Calculated properties

| formula | symmetry | case | method | remark | result | observed |
|---|---|---|---|---|---|---|
| InScTi2Ag2 | I4mm | - | GGA-PBEsol | - | Poisson's ratio (Hill average) 0.344; longitudinal speed of sound in a polycrystal 4.534 km/s; transverse speed of sound in a polycrystal 2.209 km/s; elastic Debye temperature 281.4 K | - |
| VAg | Pmma | - | GGA-PBEsol | - | Poisson's ratio (Hill average) 0.376; longitudinal speed of sound in a polycrystal 4.973 km/s; transverse speed of sound in a polycrystal 2.220 km/s; elastic Debye temperature 304.0 K | - |
| pyrite-type NiS2 | Pa-3 | - | GGA-PBEsol | - | Poisson's ratio (Hill average) 0.324; longitudinal speed of sound in a polycrystal 6.288 km/s; transverse speed of sound in a polycrystal 3.211 km/s; elastic Debye temperature 444.2 K | - |
| PbZnSeTe | Cc | - | r²SCAN | - | Poisson's ratio (Hill average) 0.342; longitudinal speed of sound in a polycrystal 2.605 km/s; transverse speed of sound in a polycrystal 1.277 km/s; elastic Debye temperature 137.1 K | - |
| half-Heusler HfIrSb | F-43m | - | GGA-PBEsol | - | Poisson's ratio (Hill average) 0.306; longitudinal speed of sound in a polycrystal 4.515 km/s; transverse speed of sound in a polycrystal 2.389 km/s; elastic Debye temperature 290.0 K | - |
| γ-CuBr | F-43m | at 1.5 gigapascals | GGA-PBEsol | - | Poisson's ratio (Hill average) 0.412; longitudinal speed of sound in a polycrystal 3.741 km/s; transverse speed of sound in a polycrystal 1.450 km/s; elastic Debye temperature 176.6 K | CuBr (F-43m) at ambient pressure: longitudinal speed of sound 3.33 km/s (single crystal, low temperature, resonant Brillouin scattering), Debye temperature 207 K (300 K) |
| In2MnMgF6 | Fm-3m | - | GGA-PBEsol | - | Poisson's ratio (Hill average) 0.347; longitudinal speed of sound in a polycrystal 4.688 km/s; transverse speed of sound in a polycrystal 2.269 km/s; elastic Debye temperature 313.9 K | - |
| PtPdCo2Ni2 | Imm2 | - | GGA-PBEsol | - | Poisson's ratio (Hill average) 0.333; longitudinal speed of sound in a polycrystal 5.258 km/s; transverse speed of sound in a polycrystal 2.631 km/s; elastic Debye temperature 383.9 K | - |
| MgTaAu2 | I4/mmm | - | GGA-PBEsol | - | Poisson's ratio (Hill average) 0.379; Drude plasma energy (in the basal plane) 4.883 eV; Drude plasma energy (along c) 4.895 eV; resistivity times mean free path, ρλ (in the basal plane) 11.50 10⁻¹⁶ Ω m²; resistivity times mean free path, ρλ (along c) 11.41 10⁻¹⁶ Ω m² | - |
| W6GeSi | Pm-3 | - | GGA-PBEsol | - | Poisson's ratio (Hill average) 0.291; longitudinal speed of sound in a polycrystal 5.336 km/s; transverse speed of sound in a polycrystal 2.895 km/s; elastic Debye temperature 390.8 K | - |
| SrMg2Si2 | I4/mmm | - | GGA-PBEsol | - | Poisson's ratio (Hill average) 0.223; longitudinal speed of sound in a polycrystal 6.016 km/s; transverse speed of sound in a polycrystal 3.594 km/s; elastic Debye temperature 422.0 K | - |
| AlPO4 | I-4 | - | r²SCAN | doubtful: two programs disagree under PBEsol | Poisson's ratio (Hill average) 0.128 | AlPO4 (α-quartz type, P3121): Poisson's ratio 0.09 (298 K, Hill average from single-crystal constants, ultrasonic pulse) |